Computed values

OH-terminated α-cristobalite SiO₂(101) with 4.9 single Si-OH groups per nm², band of the antisymmetric deformation of CH3 bonded to N (8 modes per cell) at the reacting site after the step O-Mo(NMe2)3* → O-MoH(NMe2)2* + MeN=CH2 (earlier: Mo(NMe2)4 binds at O-H and loses NMe2 as HNMe2), 1.6 nm² cell by r²SCAN+rVV10 (remark: not checked against measurements; the product may have lower forms) -> infrared intensity (per cell, field normal to the surface) 25 km/mol